single Co adatom on the Cu(100) surface alloy with 25 at.% Cr in the outermost layer by DFT-PBEsol (remark: the added element's arrangement is assumed) => distance to the nearest Cr atom (at its lowest site) 2.21 Å, height above the clean surface's outermost atom (at its lowest site) 1.28 Å, Bader charge (at its lowest site) -0.10 e, magnitude of its Hirshfeld spin moment (at its lowest site) 1.44 μB